the Co-Fe-Al-In compound Co6Fe3Al2In (Immm) (uniaxial [100] strain of -1.5%) was studied in HSE06, where its total magnetic moment per atom equals 1.39 μB/atom.